Simulation summary

When TaHI4* on Al-terminated Al3Ta(110) is calculated with rev-vdW-DF2, the q_Bader(ads) is -2.78 e, the work-function difference between the surface with and without the adsorbate, one adsorbate per 1.4 nm² is 0.65 eV and the top harmonic vibrational frequency of the adsorbed species is 1518 1/cm.
When the reaction H* + H* → H2(g) (recombinative desorption) at the two atoms of one dimer (Si-H and Sn-H) on H-covered Si(001)-2×1 (2.36 nm² cell) is calculated with HSE06-D3(BJ)//r²SCAN+rVV10 (remark: not checked against measurements; the surface rearranged as it relaxed), the energy of reaction to the separated products is 1.48 eV, the reaction energy, final state = products on the surface before desorption is 1.38 eV and the desorption energy E_des (gaseous product) is 0.10 eV.
When the reaction [C5H7O2]* + HfCl4 → Cl* + [C5H7O2]HfCl3* at a full inhibitor layer of acetylacetone (enol) (bound by Hacac + OH* → C5H7O2* + H2O; 2.8 per nm²) on Cu2O(100) surface bearing 5.6 bridging OH groups per nm², representing the native oxide of copper (supercell area 1.43 nm², p_gas = 10 Pa) is calculated with transition-state theory on rev-vdW-DF2//r²SCAN+rVV10 (remark: not checked against measurements; from a constrained structure, not a true saddle; with estimated vibrations), the activation energy for reaction out of the adsorbed state from the Arrhenius equation at 250 °C is 0.42 eV, the log10 of the forward rate constant from the adsorbed state (s⁻¹) at 250 °C is 7.9 and the log10 of the gross forward rate per site in s⁻¹ at 250 °C, not corrected for the reverse reaction is -2.7.
We ran LC-ωPBE-D3(BJ)/SMD//B3LYP-D4 on the aqueous reaction NH2OH + Si(OH)3(OSiH3) → Si(OH)3(ONH2) + SiH3(OH) (undissociated molecules at 1 mol/L in pure water, no explicit solvent) (remark: checked against only a few measurements) and found that its Gibbs free energy of reaction at 25 °C is 22.3 kJ/mol.